Compound & Method & Remark & log10 of the forward reaction rate per site in s⁻¹ at unit coverages and 200 °C & log10 of the forward reaction rate per site in s⁻¹ at unit coverages and 300 °C & log10 of the forward reaction rate per site in s⁻¹ at unit coverages and 400 °C \\
\hline
the reaction RuCl4* + SiH3* → RuCl3* + SiH3Cl* on Ru(0001) & harmonic transition-state theory on rev-vdW-DF2 & this method missed its lab check on barriers; only an estimate, as no saddle converged; a reactant or product has no intact minimum; further bonds break past the saddle & -1.8 & 0.8 & 2.7 \\